Calculated properties

Within r²SCAN+rVV10//rev-vdW-DF2, HBr* → Br* + H* on Mo(321) (remark: not checked against measurements) is found to have a reaction energy with each species adsorbed separately of -2.99 eV. Within rev-vdW-DF2, HCOOH* dissociation to HCOO* and H* on the Ru(0001) surface with 1.9 preadsorbed EtCp ligands per nm² (simulation cell of 1.59 nm² in the surface plane) (remark: not checked against measurements) is found to have a reaction energy with each species adsorbed separately of -1.32 eV.